InGaZnO4 (amorphous), Zn atom (with a share of the trapped electrons; neighbours O at 1.94, 2.00 and 2.20 Å; nearest metal In at 2.67 Å; 1.86 Å from the defect) at an O vacancy (charge 0; the missing O was bonded to 2 In, 1 Ga and 1 Zn; nearest metals In at 1.8 Å, Zn at 1.9 Å, Ga at 2.2 Å, In at 2.7 Å and Zn at 3.2 Å); DFT-r2SCAN (remark: such values missed their lab check; a learned potential made the glass); ⁶⁷Zn quadrupole coupling constant (C_Q) 18.7 MHz; quadrupolar asymmetry parameter ηQ 0.86